DFT results

Y2IrSi (C2), Ag substituting for Ir, 1 in 7 by PET-OMAD-S (machine-learned potential) → substitution energy 1.08 eV
Sc6AlN7 (R-3), P-on-N substitution (next to 6 Sc), 1 in 14 by DFT (r2SCAN) → substitution energy 3.92 eV
Heusler TiPd2Sn, Ag-on-Pd substitution, 1 in 16 by DFT-PBEsol → substitution energy 1.23 eV
Ti2WMoSe8 (Imm2), Cd-on-Ti substitution, 1 in 4 by MACE-MPA-0 (machine-learned potential) (remark: doubtful: it includes the strain energy of another functional's geometry) → substitution energy 3.56 eV
In6P5As (Pmm2), Ru-on-In substitution (site 4 of 4), 1 in 12 by AM05 (remark: doubtful: it includes the strain energy of another functional's geometry) → substitution energy 1.93 eV
MgCu2Zn10 (P-1), Pt-on-Cu substitution (site 2 of 2), 1 in 4 by MACE-MPA-0 (machine-learned potential) (remark: doubtful) → substitution energy -1.05 eV
In8PAs6Sb (Fmm2), Al-on-In substitution (next to 2 As, 1 P and 1 Sb), 1 in 16 by DFT-PBEsol → substitution energy -0.39 eV
Ba3AlO5 (I4/mcm), Y-on-Ba substitution (10-fold site), 1 in 24 by DFT-PBEsol → substitution energy -2.50 eV
Ba2LaTaO6 (R-3), Sc-on-Ta substitution, 1 in 4 by DFT (r2SCAN) → substitution energy 4.74 eV
Au3O4 (P21/c), Pd substituting for Au (site 2 of 2), 1 in 12 by hybrid DFT (HSE06) (remark: doubtful: it includes the strain energy of another functional's geometry) → substitution energy -1.87 eV
Cs2AgVS4 (Fddd), W substituting for V, 1 in 4 by DFT-PBEsol → substitution energy 1.80 eV
Mo4Cr3 (I4/mmm), W-on-Cr substitution (8-fold site), 1 in 15 by DFT-PBEsol → substitution energy 0.04 eV
lead monosulfide (P6_3/mmc), Bi-on-Pb substitution, 1 in 18 by MACE-MPA-0 (machine-learned potential) → substitution energy 0.36 eV
TiMo2TaSe8 (Pmm2), Sb-on-Mo substitution (site 2 of 2), 1 in 8 by r2SCAN+rVV10 → substitution energy 2.78 eV
Li2MgIr (P-43m), Mn substituting for Mg (next to 4 Ir, 4 Li and 6 Mg), 1 in 8 by DFT (LDA) (remark: doubtful: it includes the strain energy of another functional's geometry) → substitution energy 1.14 eV
CuIrGeS4 (Imma), Al-on-Ge substitution, 1 in 4 by DFT (r2SCAN) → substitution energy -1.60 eV
Cr3GaN (R-3m), Si substituting for Ga, 1 in 7 by hybrid DFT (HSE06) → substitution energy -0.41 eV
super-Cmcm indium monoantimonide, Te-on-In substitution (site 2 of 2), 1 in 12 by GAM (remark: doubtful: it includes the strain energy of another functional's geometry) → substitution energy 0.19 eV
Ca2Ta2O7 (Fd-3m), Ge substituting for O (next to 4 Ca), 1 in 28 by SevenNet-0 (machine-learned potential) → substitution energy 8.59 eV
BaScAuTe3 (Cmcm), S-on-Te substitution (3-fold site), 1 in 18 by r2SCAN+SOC (remark: doubtful: it includes the strain energy of another functional's geometry) → substitution energy -0.59 eV
La2Ni3IrSn4 (C222), Al-on-Sn substitution (site 2 of 3), 1 in 12 by DFT (r2SCAN) → substitution energy -0.07 eV
ordered Mg0.25Zn0.75Te (Amm2), Cu-on-Zn substitution (site 2 of 2), 1 in 12 by PET-OMat-S (machine-learned potential) → substitution energy 0.89 eV
Ru3Pt4NiAl4 (Cm), Pb-on-Pt substitution (next to 3 Al and 5 Ru), 1 in 12 by DFT (r2SCAN) → substitution energy 1.91 eV
InGaAl2N4 (I-42m), Mg-on-Al substitution, 1 in 8 by r2SCAN+D3(BJ) → substitution energy 3.18 eV